Computed values

PBEsol+DMFT predicts that the point defect Ga_Sb in NiAs-type cobalt monoantimonide [P6_3/mmc] (1-in-16 replacement) has a largest long-lived d-shell local moment in the paramagnetic state of 0.152 μ_B and a largest unscreened (instantaneous) d-shell local moment of 1.372 μ_B.